Simulation summary

* Ga vacancy with added 3 H near the interface of Al2O3 on As-terminated In0.5Ga0.5As(001), depth 5.4 Å in the In0.5Ga0.5As, upper As-terminated (001) face against Al2O3, interface 1: DFT-HSE06 (remark: one site in one model; shallow levels aren't counted) stable charge across the gap of In0.5Ga0.5As 0.00 e